| Formula | Space group | Functional | Result |
|---|---|---|---|
| C12H18N2O3S | P-1 | r2SCAN+rVV10 | energy above hull (E_hull) 148 meV per atom; energy of cohesion 4.60 eV per atom; D_calc 1.42 g/cc |
| Bi3In5S12 | C2/m | r2SCAN meta-GGA | Pugh's ratio B/G 1.98; longitudinal sound velocity 3.69 km/s; transverse sound velocity 2.03 km/s; average sound velocity 2.26 km/s; Debye temperature 235 K; minimum phonon thermal conductivity 0.52 W m⁻¹ K⁻¹ |
| MgInVCl6 | C2 | r2SCAN+U+rVV10 | effective mass of electrons 2.50 m₀ |
| Cs2PuSe2Cl2 | I4/mmm | HSE06 hybrid DFT | calculated energy gap 0.00 eV |